DFT results

intermediate INT1 of aqueous-phase Si–N bond scission by HF2⁻ in the Si3N4 model cluster Si(NH2)3-NH2 (no further explicit waters, etchant at 1 mol/L, associative path; at this point: adduct) was studied in ωB97M-V/SMD//B3LYP-D4, where its bond order (Wiberg) of the Si–N linkage to the departing fragment equals 0.76, its IAO charge on the central Si atom equals 1.76 e, its charge of the departing N atom in the intrinsic atomic orbital basis equals -1.06 e and its Si-F Wiberg bond order (new bond) equals 0.46.

Within ωB97X-D3(BJ), the SiH3Br + H2 → SiH4 + HBr protolysis transition state in the gas phase (on the S = 0 spin surface) is found to have a length of the breaking Si–Br bond of 2.68 Å, a Mayer bond order of the breaking Si–Br bond of 0.55, a H···H distance (breaking bond) of 0.89 Å, a Mayer bond-order index for the dissociating H-H bond of 0.48, an interatomic distance R(Si-H) of the incipient bond of 1.71 Å and a Si–H Mayer bond order (forming bond) of 0.39.

Within r2SCAN, Ir diffusing by the vacancy mechanism in NbSi2 (space group P6222) (substitutional on the Si site, paired with V_Si) (remark: this method missed its lab check) is found to have an activation energy of diffusion at a fixed vacancy concentration of 0.39 eV.

The reaction O-SnI3* + H2O → O-SnI2(OH)* + HI (co-reactant's ligand exchange; following O-H* + SnI4 → O-SnI3* + HI; the grafted Sn is bonded to one O and one OH of the surface) on hydroxylated rutile SnO2(110), with 4.7 terminal OH and 4.7 bridging OH per nm² (simulation cell of area 1.29 nm²) was studied in r²SCAN+rVV10 (remark: sensitive to the slab's thickness; the saddle may be that of another motion), where its zero-point vibrational energy (ZPVE) correction to the barrier from the adsorbed state equals -0.16 eV and its zero-point correction to E_TS − E(separated reactants) equals -0.06 eV.